DFT-r2SCAN gives Sn on Si's site next to a vacancy of O in α-quartz SiO2 (P3221) (charge +2) (remark: such values missed their lab check; an unsure alignment) an initial-state shift in O 1s core-electron binding energy (ΔCEBE) from its perfect-crystal value, for a single atom 4.9 Å from the defect center of 2.61 eV, an initial-state shift in O 1s core-electron binding energy (ΔCEBE) from its perfect-crystal value, for a single atom 5.2 Å from the defect center of 1.58 eV, a Si 2p binding energy shift from the defect-free crystal in the initial-state approximation, for one atom 5.8 Å from the defect centre (lower value of 2 site types at this distance) of 2.08 eV, an initial-state Si 2p core-level binding energy shift relative to the pristine crystal for an atom 5.8 Å from the defect center (higher value of 2 inequivalent site types at that distance) of 2.21 eV, an initial-state shift in Si 2p core-electron binding energy (ΔCEBE) from its perfect-crystal value, for a single atom 5.9 Å from the defect center of 1.84 eV and an initial-state shift in O 1s core-electron binding energy (ΔCEBE) from its perfect-crystal value, for a single atom 7.2 Å from the defect center of 1.81 eV.